Crystal; Space group; Case; Method; Remark; Result
Zn₂Sr₂Sb₂O; P6₃/mmc, no. 194; -; r2SCAN meta-GGA; -; static k value 17.5
Hf2Ni; I4/mcm; -; PBEsol+SOC; -; "r.m.s. band velocity at the Fermi level 0.16 ×10⁶ m/s; electron–phonon coupling-weighted log-average phonon energy ħω_log 10 meV; λ-weighted rms phonon frequency √⟨ω²⟩ 13 meV; electron-phonon coupling constant λ times mean square phonon energy 77 meV²; phonon energy at which the cumulative electron-phonon coupling λ(ω) reaches half its total 11 meV; high-energy cut-off of the phonon spectrum 29 meV"
NiV₂O₁₀P₂; P2₁/c, no. 14; -; r²SCAN+U; -; "root-mean-square displacement of Ni along one axis at 298 K 0.071 Å; root-mean-square displacement of V along one axis at 298 K 0.062 Å; root-mean-square displacement of P along one axis at 298 K 0.061 Å; root-mean-square displacement of O along one axis at 298 K 0.088 Å"
Sc2GaF9; P-3m1; electrons; r²SCAN+SOC; The electrons are so heavy that they may hop rather than move in bands, which the calculation assumes; "thermopower S with 1e+18 carriers/cm³ at 300 K -855 uV/K; thermopower S with 1e+19 carriers/cm³ at 300 K -656 uV/K; thermopower S with 1e+20 carriers/cm³ at 300 K -458 uV/K; thermopower S with 1e+21 carriers/cm³ at 300 K -261 uV/K"
CdZn4Se5; I-4m2; holes; r²SCAN+SOC; -; "thermopower S with 1e+18 carriers/cm³ at 600 K 600 uV/K; thermopower S with 1e+19 carriers/cm³ at 600 K 403 uV/K; thermopower S with 1e+20 carriers/cm³ at 600 K 215 uV/K; thermopower S with 1e+21 carriers/cm³ at 600 K 81 uV/K"
VTiN₂; P4/mmm, no. 123; 1s core orbital of nitrogen, reference: TiN, in space group 225; r2SCAN meta-GGA; -; "binding energy E_B (E_F = 0) 397.00 eV; core-level shift -0.17 eV; initial-state BE shift -0.15 eV; core-level shift due to final-state effects -0.02 eV"
ZnMgTe₂; P3m1, no. 156; for T = 300 K; r²SCAN+rVV10; -; "phononic part of the thermal conductivity 9.1 W m⁻¹ K⁻¹; k_L (no isotope scattering) 9.4 W m⁻¹ K⁻¹; lattice contribution to the thermal conductivity with 100 nm grains 4.6 W m⁻¹ K⁻¹; lattice thermal diffusivity 7.1 mm²/s; isochoric heat capacity Cv 1.28 MJ/(m³ K); heat-capacity-weighted phonon–phonon linewidth in per cent of frequency 0.99"
CrLaOS₂; Pnma, no. 62; for T = 600 K; r2SCAN meta-GGA; -; "phonon thermal conductivity along the a axis 2.5 W m⁻¹ K⁻¹; b-axis lattice thermal conductivity 5.8 W m⁻¹ K⁻¹; c-axis phonon thermal conductivity k_ph 2.0 W m⁻¹ K⁻¹"
TbPd2Sn; Fm-3m; -; r2SCAN meta-GGA; -; "superconducting gap parameter Δ without local 4f moments 1.3 meV; pairing gap spread in the absence of 4f magnetic moments 45 %; superconducting penetration depth λ_L (4f moments omitted) 78 nm; coherence length ξ neglecting 4f moments 28 nm; renormalized Sommerfeld coefficient γ_0(1 + λ_ep) 14 mJ/(K² mol of formula units); Fermi-level density of states g(E_F) summed over spin 0.48 per eV per atom"
thenardite-type disilver sulfate; -; -; r2SCAN meta-GGA; -; "wavenumber of the most intense infrared band 1039 cm^-1; intensity of the strongest IR band 1081 km/mol; total IR intensity 3695 km/mol; frequency of the highest polar LO mode 1122 cm^-1"
W₃VSe₈; P6̄m2, no. 187; for T = 600 K; r²SCAN+rVV10; -; "median velocity of phonons carrying heat along the best-conducting direction 2.2 km s⁻¹; median relaxation time τ of the heat carriers in the direction of maximum thermal conductivity 20 ps"
PtSbS; P2₁3, no. 198; -; r2SCAN meta-GGA; -; "superconducting critical temperature T_c at μ* = 0.10 3.9 K; superconducting critical temperature T_c at μ* = 0.16 1.7 K"
C₁₆H₁₈Cs₂N₄O₁₂V₂; P1̄, no. 2; -; r²SCAN+rVV10; -; specific heat at constant volume at 298 K 0.744 kJ/(kg K)
BiMgCa₂Sb; Cmc2₁, no. 36; for T = 300 K; r²SCAN+rVV10; -; "median mean free path Λ of thermal energy carriers 31 nm; v_median of heat-carrying phonons 2.0 km s⁻¹; median phonon scattering time for heat-carrying modes 13 ps"
GaInCl₄; Pnma, no. 62; -; r²SCAN+rVV10; -; "E above hull 0.0 meV/atom; atomization energy per atom 3.13 eV/atom; mass per unit volume 3.18 g/cm³"
Si₃As₄; P4̄3m, no. 215; -; HSE06+SOC; -; "undoped Seebeck coefficient at 600 K in the density-of-states scattering model -656 uV/K; undoped Seebeck coefficient at 900 K in the density-of-states scattering model -442 uV/K"
AuLaOS; Cmme, no. 67; for T = 600 K; r2SCAN meta-GGA; -; "median mean free path Λ of thermal energy carriers 6.1 nm; v_median of heat-carrying phonons 1.8 km s⁻¹; median phonon scattering time for heat-carrying modes 3.8 ps"
SnIn₂ZnO₆; R3, no. 146; free carriers (electrons); r²SCAN+SOC; -; "max. power factor/τ (T = 300 K) 1.9 ×10¹⁰ W/(m K² s); max. power factor/τ (T = 600 K) 5.1 ×10¹⁰ W/(m K² s); max. power factor/τ (T = 900 K) 9.3 ×10¹⁰ W/(m K² s)"
SrY2O4; Pnma; Y 3d core level, reference: yttrium, in space group 194; r2SCAN meta-GGA; -; "core-level-to-VBM binding energy difference 154.56 eV; core-level shift -1.24 eV; initial-state BE shift -3.62 eV; core-level shift due to final-state effects 2.38 eV"
Zn₃Sr₂O₅; Immm, no. 71; -; r²SCAN+SOC; The undoped crystal's own electrons and holes change the coefficient by 10 μV/K or more up to 10¹⁸ per cm³ at 900 K, and the second set's often at heavier doping and lower temperature too. Those values hang on the gap, and on giving electrons and holes the same relaxation time. r2SCAN usually makes a gap too narrow. HSE06 gives these bands a gap of 2.01 eV; "thermopower S (undoped, a direction, 600 K) -776 uV/K; thermopower S (undoped, a direction, 900 K) -549 uV/K; b-axis Seebeck coefficient α_b (undoped, T = 600 K) -57 uV/K; b-axis Seebeck coefficient α_b (undoped, T = 900 K) -21 uV/K; Seebeck coefficient S_c of the undoped material at 600 K -843 uV/K; Seebeck coefficient S_c of the undoped material at 900 K -578 uV/K"
SrNbO₂N (strontium niobium oxynitride); Ima2, no. 46; free carriers (electrons); r²SCAN+SOC; The undoped crystal's own electrons and holes change the coefficient by 10 μV/K or more up to 10¹⁸ per cm³ at 900 K, and the second set's often at heavier doping and lower temperature too. Those values hang on the gap, and on giving electrons and holes the same relaxation time. r2SCAN usually makes a gap too narrow. HSE06 gives these bands a gap of 1.37 eV; "thermopower S with 1e+18 carriers/cm³ at 600 K -563 uV/K; thermopower S with 1e+19 carriers/cm³ at 600 K -367 uV/K; thermopower S with 1e+20 carriers/cm³ at 600 K -181 uV/K; thermopower S with 1e+21 carriers/cm³ at 600 K -64 uV/K"
InZnON; Pmc2₁, no. 26; valence-band holes; r²SCAN+SOC; The undoped crystal's own electrons and holes change the coefficient by 10 μV/K or more up to 10¹⁸ per cm³ at 300 K, up to 10¹⁹ at 600 K and up to 10²⁰ at 900 K, and the second set's often at heavier doping and lower temperature too. Those values, of which some even have their sign reversed, hang on the gap, and on giving electrons and holes the same relaxation time. r2SCAN usually makes a gap too narrow. HSE06 gives these bands a gap of 1.10 eV; "thermopower S with 1e+18 carriers/cm³ at 300 K 374 uV/K; thermopower S with 1e+19 carriers/cm³ at 300 K 416 uV/K; thermopower S with 1e+20 carriers/cm³ at 300 K 223 uV/K; thermopower S with 1e+21 carriers/cm³ at 300 K 69 uV/K"
AlScSr₂S₅; Cmc2₁, no. 36; -; r2SCAN meta-GGA; -; "refractive index for light polarized along the a axis 2.306; n_b 2.248; n (E ∥ c) 2.213"
RhAgGeS₄; Imma, no. 74; -; r2SCAN meta-GGA; -; "high-frequency edge of the phonon DOS 410 cm^-1; mean phonon frequency 232 cm^-1; Debye temperature from the first moment of the phonon density of states 444 K; largest phonon DOS gap 12 cm^-1; vibrational energy at 0 K 43.1 meV/atom; specific heat at constant volume at 298 K 0.377 kJ/(kg K)"